r2SCAN+rVV10 gives the 119Sn Mössbauer spectrum of La2SnBr8 [C2/m, #12] a tin isomer shift referenced to SnO2 or CaSnO3 of 4.24 mm/s, a quadrupole splitting (QS) at the Sn site of -0.51 mm/s, a main component V_zz of the EFG tensor at Sn of 6.13 ×10²¹ V/m² and an electric field gradient asymmetry η at the tin nucleus of 0.17. r2SCAN+rVV10 predicts that the 119Sn Mössbauer spectrum of K2SnSeS [P21/m] has a tin isomer shift referenced to SnO2 or CaSnO3 of 2.51 mm/s, a quadrupole splitting (QS) at the Sn site of 1.63 mm/s, a main component V_zz of the EFG tensor at Sn of -19.2 ×10²¹ V/m² and an electric field gradient asymmetry η at the tin nucleus of 0.39. r2SCAN gives the 119Sn Mössbauer spectrum of Mg8RhSn2 [Immm, #71] a tin isomer shift referenced to SnO2 or CaSnO3 of 1.97 mm/s, a quadrupole splitting (QS) at the Sn site of -0.23 mm/s, a main component V_zz of the EFG tensor at Sn of 2.49 ×10²¹ V/m² and an electric field gradient asymmetry η at the tin nucleus of 0.82. r2SCAN+rVV10 gives the 119Sn Mössbauer spectrum of SnI2O6F2 [P21, #4] a tin isomer shift referenced to SnO2 or CaSnO3 of -0.09 mm/s, a quadrupole splitting (QS) at the Sn site of 0.28 mm/s, a main component V_zz of the EFG tensor at Sn of -3.30 ×10²¹ V/m² and an electric field gradient asymmetry η at the tin nucleus of 0.50.